Task: estimate the r2SCAN result for an In atom (bonded to 5 O and 1 H; to 5 O without the defect; 2.22 Å from the defect) at an O vacancy holding one H (charge +1; as H on metal; the missing O was bonded to 1 In, 1 Ga and 2 Zn; nearest metals Zn at 1.9 Å, Ga at 1.9 Å, In at 2.2 Å, Zn at 2.4 Å and In at 3.4 Å) in amorphous In-Ga-Zn oxide (In:Ga:Zn = 1:1:2) (remark: such values missed their lab check, which had only other elements; a learned potential made the glass).
Answer: quadrupole coupling C_Q of ¹¹⁵In 300 MHz and field-gradient asymmetry η 0.66